{"compound": "Ba2Fe4P3Br3", "space_group": "Amm2, orthorhombic", "system": "ε_[100] = -3%, uniaxial", "method": "DFT (PBEsol)", "lattice parameter along the a axis [angstrom]": 5.020, "cell parameter along the b axis [angstrom]": 7.767, "c-axis length [angstrom]": 13.49, "ρ_calc [g/cm3]": 5.245, "nearest-neighbor distance averaged over all atoms [angstrom]": 2.452, "shortest bond length from P to its first coordination sphere [angstrom]": 2.214}